Computed values

HSE06 gives Co_i in ordered AlSb0.75As0.25 (P-43m) (chemically ordered alloy) a closest cobalt–aluminum distance, charge state +1 of 2.73 angstrom and a closest cobalt–aluminum distance, charge state 0 of 2.73 angstrom.